Computed values

DFT-r2SCAN predicts that Ga2Mg2O5 (P2) has a mass per unit volume of 4.96 g/cm³, an energy relative to the most stable decomposition products of 41 meV atom⁻¹ and a cohesive energy of 5.07 eV per atom.
r²SCAN+rVV10 predicts that KSScTe (R3m) has a mass per unit volume of 3.74 g/cm³, an energy relative to the most stable decomposition products of 43 meV atom⁻¹ and a cohesive energy of 4.39 eV per atom.